r²SCAN predicts that α-Ga2O3 (R-3c) with Nb on 1.56% of the Ga sites (6.5×10²⁰ cm⁻³) (periodic array of neutral dopants, at the undoped r2SCAN lattice, no spin-orbit coupling) (remark: not checked against measurements; dopant states pin the Fermi level, so the carrier count is an estimate) has a Nb contribution to the conduction band minimum of 0.2 % and a CBM exchange splitting ΔE_ex (minority − majority) of 0.009 eV.